Within r2SCAN+rVV10, the (311) surface of LaInBiSb in C2/m is found to have a surface energy of 0.7 J/m².
The (101) surface of PdBeSe2 in P42/mmc was studied in r²SCAN (remark: may be polar), where its surface energy equals 0.8 J/m².
Within r²SCAN, the (0001) surface of YSF in P-6m2 is found to have a surface energy of 0.9 J/m².
Within r²SCAN, the (0001) surface of GaTi2B2 in P-6m2 is found to have a surface energy of 2.2 J/m².
Within r2SCAN+rVV10, the (102) surface of Ba6SrBi3F8 in P4/mmm is found to have a surface energy of 0.6 J/m².
The (01-12) surface of 3R-RhCuO2 was studied in r²SCAN, where its surface energy equals 1.2 J/m².
Within r²SCAN, the (100) surface of gallium(II) oxide (GaO) in Pbca is found to have a surface energy of 1.2 J/m².
The (10-11) surface of GaMoTa9Mg in P3c1 was studied in r²SCAN, where its surface energy equals 2.5 J/m².
The (10-12) surface of Bi2LaTe4I in P3m1 was studied in r2SCAN+rVV10 (remark: may be polar), where its surface energy equals 0.5 J/m².
The (210) surface of AuLi2 in Fm-3m was studied in PBEsol, where its surface energy equals 0.5 J/m².
The (101) surface of HfNbO3N in P21 was studied in r²SCAN, where its surface energy equals 1.6 J/m².
The (120) surface of Rb2BrCl5 in Pmn21 was studied in r2SCAN+rVV10, where its surface energy equals 0.2 J/m².
Within r2SCAN+rVV10, the (101) surface of GaZnAg2 in Pmm2 is found to have a surface energy of 1.0 J/m².
Within r²SCAN, the (10-11) surface of distrontium iridium tetroxide (Sr2IrO4) in P-62m is found to have a surface energy of 1.1 J/m².
Within r²SCAN, the (102) surface of BiLuS3 in Pnma is found to have a surface energy of 0.6 J/m².
The (110) surface of TiCaN2 in I-42d was studied in r²SCAN, where its surface energy equals 1.6 J/m².